{"formula": "diamond-cubic Ge", "sg": "Fd-3m", "case": "N on Ge's site next to Si on Ge's site, at the measured lattice, charge +1", "xc": "DFT (r2SCAN)", "mean Bader charge on 3 Ge atoms at 2.7 Å from the defect centre [e]": 0.34, "mean Bader charge on 3 Ge atoms at 3.0 Å from the defect centre [e]": -0.06, "mean Bader charge on 6 Ge atoms at 4.1 Å from the defect centre [e]": -0.01, "mean Bader charge on 3 Ge atoms at 4.8 Å from the defect centre [e]": 0.00}
{"formula": "wurtzite ZnO doped with Sc (12.5% of cation sites), charge-compensated by cation vacancies (6.25% of cation sites)", "case": "stress-free, single Zn39Sc6O48 special quasirandom structure, collective polarization reversal through the hexagonal-BN-like intermediate", "xc": "DFT (r2SCAN)", "remark": "the same calculation in r2SCAN+rVV10 missed its lab check; real films switch at far lower fields", "intrinsic coercive field for forward switching, from the steepest slope of the energy path [MV/cm]": 9.5, "intrinsic coercive field from max. dE/dP along the path, backward switching [MV/cm]": 5.7}